{"compound": "HfTiN₂", "space_group": "P4/mmm", "method": "PBEsol+SOC", "plasma energy ħω_p along a [eV]": 7.9, "Drude plasma energy ħω_p in the c direction [eV]": 7.9}
{"compound": "SrLa₂Ag₃", "space_group": "P4/mmm", "method": "r2SCAN", "plasma energy ħω_p along a [eV]": 4.7, "Drude plasma energy ħω_p in the c direction [eV]": 3.5}
{"compound": "MnPd₆Sb", "space_group": "P4/mmm", "method": "PBEsol", "plasma frequency per spin channel [eV]": 2.3, "density of states at the Fermi level per spin [per eV per atom]": 0.30, "electron-phonon coupling strength for carriers of either spin": 0.27, "transport e-ph coupling strength for each spin direction": 0.27}
{"compound": "LaCoSi₃", "space_group": "I4mm", "method": "r2SCAN", "plasma energy ħω_p along a [eV]": 4.0, "Drude plasma energy ħω_p in the c direction [eV]": 3.5}
{"compound": "B1 lanthanum antimonide", "method": "PBEsol+SOC", "ω_p [eV]": 1.6, "rms Fermi velocity [×10⁶ m/s]": 0.47, "Allen–Dynes logarithmically averaged phonon energy [meV]": 13, "λ-weighted rms phonon frequency √⟨ω²⟩ [meV]": 14, "EPC constant λ × second moment of the phonon energy ⟨ω²⟩ [meV²]": 19, "phonon energy ħω where cumulative λ(ω) reaches λ/2 [meV]": 16}
{"compound": "YPdZn", "space_group": "P-62m", "method": "r2SCAN", "plasma energy ħω_p along a [eV]": 3.2, "Drude plasma energy ħω_p in the c direction [eV]": 4.8}
{"compound": "D023 titanium trialuminide", "space_group": "I4/mmm", "method": "r2SCAN", "ω_p [eV]": 4.0, "rms Fermi velocity [×10⁶ m/s]": 0.54, "Allen–Dynes logarithmically averaged phonon energy [meV]": 31, "λ-weighted rms phonon frequency √⟨ω²⟩ [meV]": 34, "EPC constant λ × second moment of the phonon energy ⟨ω²⟩ [meV²]": 180, "phonon energy ħω where cumulative λ(ω) reaches λ/2 [meV]": 32}
{"compound": "D022 VNi3", "space_group": "I4/mmm", "method": "r2SCAN", "ω_p [eV]": 3.9, "rms Fermi velocity [×10⁶ m/s]": 0.34, "Allen–Dynes logarithmically averaged phonon energy [meV]": 25, "λ-weighted rms phonon frequency √⟨ω²⟩ [meV]": 27, "EPC constant λ × second moment of the phonon energy ⟨ω²⟩ [meV²]": 140, "phonon energy ħω where cumulative λ(ω) reaches λ/2 [meV]": 26}
{"compound": "BaCaAg₄", "space_group": "P6/mmm", "method": "r2SCAN", "ω_p [eV]": 4.3, "rms Fermi velocity [×10⁶ m/s]": 0.77, "Allen–Dynes logarithmically averaged phonon energy [meV]": 7.1, "λ-weighted rms phonon frequency √⟨ω²⟩ [meV]": 9.7, "EPC constant λ × second moment of the phonon energy ⟨ω²⟩ [meV²]": 21, "phonon energy ħω where cumulative λ(ω) reaches λ/2 [meV]": 6.7}
{"compound": "MgPdPt₄Sb", "space_group": "P4/mmm", "method": "PBEsol+SOC", "ω_p [eV]": 4.2, "rms Fermi velocity [×10⁶ m/s]": 0.54, "density of states at the Fermi level for both spins [per eV per atom]": 0.38, "electron-phonon coupling parameter λ_ep": 0.21, "transport EPC parameter": 0.22, "phonon energy at 50% of the integrated transport EPC strength λ_tr [meV]": 11}
{"compound": "tantalum nitride", "space_group": "P-62m", "method": "r2SCAN", "ω_p [eV]": 3.2, "rms Fermi velocity [×10⁶ m/s]": 0.75, "Allen–Dynes logarithmically averaged phonon energy [meV]": 29, "λ-weighted rms phonon frequency √⟨ω²⟩ [meV]": 43, "EPC constant λ × second moment of the phonon energy ⟨ω²⟩ [meV²]": 220, "phonon energy ħω where cumulative λ(ω) reaches λ/2 [meV]": 24}
{"compound": "Hf4GaGe", "space_group": "I422", "method": "r2SCAN", "ω_p [eV]": 3.6, "rms Fermi velocity [×10⁶ m/s]": 0.40, "Allen–Dynes logarithmically averaged phonon energy [meV]": 14, "λ-weighted rms phonon frequency √⟨ω²⟩ [meV]": 16, "EPC constant λ × second moment of the phonon energy ⟨ω²⟩ [meV²]": 85, "phonon energy ħω where cumulative λ(ω) reaches λ/2 [meV]": 13}
{"compound": "GdAl₃", "space_group": "R-3m", "method": "PBEsol", "plasma frequency per spin channel [eV]": 2.5, "density of states at the Fermi level per spin [per eV per atom]": 0.16, "electron-phonon coupling strength for carriers of either spin": 0.23, "transport e-ph coupling strength for each spin direction": 0.23}
{"compound": "BaZnSn", "space_group": "P6₃/mmc", "method": "r2SCAN", "ω_p [eV]": 1.5, "rms Fermi velocity [×10⁶ m/s]": 0.43, "Allen–Dynes logarithmically averaged phonon energy [meV]": 9.4, "λ-weighted rms phonon frequency √⟨ω²⟩ [meV]": 12, "EPC constant λ × second moment of the phonon energy ⟨ω²⟩ [meV²]": 17, "phonon energy ħω where cumulative λ(ω) reaches λ/2 [meV]": 9.7}
{"compound": "MnPd₄Au₃", "space_group": "I4/mmm", "method": "PBEsol", "Drude plasma energy ħω_p in the majority-spin channel [eV]": 4.5, "majority-spin density of states at the Fermi level [per eV per atom]": 0.21, "electron-phonon coupling strength in the majority-spin channel": 0.11, "transport EPC parameter in the majority spin channel": 0.10, "plasma frequency of the minority-spin carriers [eV]": 2.8, "Fermi-level DOS of minority-spin electrons [per eV per atom]": 0.19}
{"compound": "Y₂AsS", "space_group": "R-3m", "method": "r2SCAN", "plasma energy ħω_p along a [eV]": 4.9, "Drude plasma energy ħω_p in the c direction [eV]": 5.2}